Computed values

crystal, symmetry, theory, remark, alloy formation enthalpy from the I4̄2m parent compounds Na₂HgGeS₄ and Cu₂HgGeS₄ [meV per atom]
HgCuNaGeS₄, C2, WC, doubtful: it includes the strain energy of another functional's geometry, 10.17
Hg₂Cu₃NaGe₂S₈, C2, HSE, -, 19.72